DFT results

WC predicts that MnCoPtNi (space group Pmmm) (-2.25% biaxial strain in the (100) plane, other dimensions held) has a density of states within about 0.2 eV of the Fermi level of 1.026 states/eV per atom, a mean Fermi velocity of 2.714 10⁵ m/s, a spin polarisation near the Fermi level of 39.05 % and a largest spin moment on one atom of 2.707 μB.
PET-MAD-S 1.6 (machine-learned potential) predicts that Pb5Se3Te2 (space group C2/m) (-1% biaxial strain in the (001) plane) has an energy relative to the unstrained cell of 1.488 meV/atom and a mean in-plane stress, positive in tension of -0.750 GPa.
PBE+D3(BJ) gives V3ReS8 (space group P-6m2) (at 1.5 GPa) a volume of 16.0 Å³ per atom.
GGA-PBE predicts that In$_{2}$AlGaO$_{6}$ (space group R3) (under biaxial strain of -3% in the (0001) plane) (remark: without LO-TO splitting) has a top optical phonon of 671 cm⁻¹.